LDA against the same structure relaxed again gives trigonal BiSI (P-3m1) (compare: structure) a LDA energy above the lower-energy polymorph in the trial report of 36 meV per atom.